DFT results

- Cl loss from adsorbed MoO2(NH3)Cl2 to give MoO2(NH3)Cl* and Cl* on β-Mo2N(001) with Mo/N termination: RPBE//rev-vdW-DF2 (remark: this method puts whole depositions too far uphill) reaction energy (each species adsorbed separately) 0.29 eV
- α-cristobalite SiO2(101) surface with 4.9 single silanols/nm², etch step (*O)3SnF + HF(g) → (*O)2SnF2···*OH (HF adding across the Sn-O back bond; Sn in place of the reacting Si atom), computational cell spanning 1.63 nm² in the surface plane: RPBE//r²SCAN+rVV10 (remark: not checked against measurements) reaction energy (from the separated reactants to the product) -0.38 eV
- surface reaction SiOCH3* → CH3O* + Si* on the Si-terminated NbSi2(10-12) surface: optB88-vdW//rev-vdW-DF2 (remark: not checked against measurements) reaction energy (each species adsorbed separately) -0.20 eV
- reaction HfCpN* → HfN* + (Cp)* on Hf/N-terminated HfN(100): optB88-vdW//rev-vdW-DF2 (remark: this method puts whole depositions too far uphill; the program warned about an electronic state) reaction energy (each species adsorbed separately) 0.46 eV
- surface reaction Ni(CH3NC(CH3)NCH2)_ads → Ni_ads + CH3NC(CH3)NCH2_ads on Ni(111): RPBE//rev-vdW-DF2 (remark: this method puts whole depositions too far uphill) reaction energy (each species adsorbed separately) 0.38 eV
- a-Ta2O5 (4.7 OH/nm²), reaction Ru(tmm)(CO)3 → Ru(tmm)(CO)2* + CO (Ru(tmm)(CO)3 = tricarbonyl(trimethylenemethane)ruthenium) at a full inhibitor layer of trimethoxy(propyl)silane (bound by Si(nPr)(OMe)3 + H* → SiC5H13O2* + CH4O; 1.6 per nm²), cell footprint 1.27 nm²: HSE06-D3(BJ)//r²SCAN+rVV10 (remark: not checked against measurements; one patch of a glass that a learned potential made; the slab has a lower form) reaction energy (from the separated reactants to the adsorbed products) 0.43 eV, reaction energy (from the separated reactants to the separated products) 0.78 eV
- BHCl* dissociation to BCl* + H* at the (0001) surface of cobalt: RPBE//rev-vdW-DF2 (remark: not checked against measurements) reaction energy (each species adsorbed separately) -0.23 eV
- elementary step CH2CHC* + * → CHCHC* + H* on Mo3Si(110) with Si termination: optB88-vdW//rev-vdW-DF2 (remark: not checked against measurements) reaction energy (each species adsorbed separately) 0.18 eV
- reaction Ti(cyclo[CCHCHCHCH])(N(CH3)2)3* → Ti(N(CH3)2)3* + cyclo[CCHCHCHCH]* on Al-terminated Al3Ti(110): r²SCAN+rVV10//rev-vdW-DF2 (remark: this method puts whole depositions too far uphill) reaction energy (each species adsorbed separately) -0.50 eV
- BHCl* dissociation to BH* + Cl* at the (211) surface of rhodium: r²SCAN+rVV10//rev-vdW-DF2 (remark: not checked against measurements; the slab's lower magnetic state isn't used) reaction energy (each species adsorbed separately) -0.86 eV
- reaction CH3C(CH2)C(CH2)(CH3)O* → dmbd* + O* on Ru(10-11), dmbd: 2,3-dimethylbutadiene: r²SCAN+rVV10//rev-vdW-DF2 (remark: not checked against measurements) reaction energy (each species adsorbed separately) -1.19 eV
- non-crystalline Zr2Al2O7, reaction Zr-O + HF → Zr-F + H-O of one molecule with one Zr-O bond, site: one bond selected for low TS energy, length: 2.03 Å, attacked Zr neighbours: 7 O, leaving O neighbours: 1 Al + 2 Zr, angles to the bond at O: 104°, 129°: PBE0-D3(BJ) on r²SCAN+rVV10 geometries (remark: the same calculation in r2SCAN+rVV10 missed its lab check on reaction energies; a learned potential made the glass; other bonds change too; the search is unsure in glasses with a metal; the molecule falls apart with no barrier; the attacked bond doesn't fully break) reaction energy (from the free gas and the empty glass, negative if favourable) -0.73 eV
- β-phase Si3N4(0001) covered by 6.0 OH and 6.0 NH per nm², reaction O-H* + Hf(OiPr)4 → O-Hf(OiPr)3* + iPrOH (Hf(OiPr)4 = tetraisopropoxohafnium), cell footprint 1.50 nm²: rev-vdW-DF2//r²SCAN+rVV10 (remark: not checked against measurements; the slab has a lower form) reaction energy (from the separated reactants to the adsorbed products) -1.41 eV, reaction energy (from the separated reactants to the separated products) -0.63 eV, desorption energy of the gaseous product 0.77 eV
- pristine Pt(111), reaction Hf(MeCp)2Me2 → C14H19Hf* + H* (by C-H scission; Hf(MeCp)2Me2 = dimethylbis(methylcyclopentadienyl)hafnium), cell footprint 1.07 nm²: optB88-vdW//r²SCAN+rVV10 (remark: not checked against measurements; its electronic state is in doubt) reaction energy (from the separated reactants to the adsorbed products) -1.96 eV
- surface step SiHOC(CF3)(CHC(CF3)(O))* → SiOC(CF3)(CHC(CF3)(O))* + H* on the Ir(111) surface: rev-vdW-DF2 (remark: not checked against measurements) reaction energy (each species adsorbed separately) -0.02 eV
- the reaction Al(N(CH3)3)* → Al* + N(CH3)3* on Mo(110): optB88-vdW//rev-vdW-DF2 (remark: this method puts whole depositions too far uphill) reaction energy (each species adsorbed separately) 0.24 eV